At the PBE0-D3(BJ)//ωB97X-D3(BJ) level, the reaction Zr(NH₂)₃(g) + e⁻ → Zr(NH₂)₂(g) + NH₂⁻(g) (remark: not checked against measurements; a ground state's spin is unsure) shows a thermochemical threshold energy at 0 K of 3.90 eV.
According to B2GP-PLYP-D3(BJ)//ωB97X-D3(BJ), the gas-phase ion-pair formation e⁻ + MoO2Cl(NEt2) → MoO2Cl⁻ + NEt2⁺ (rearranged) + e⁻ (remark: not checked against measurements; a ground state's spin is unsure) has a thermochemical threshold energy at 0 K of 6.73 eV.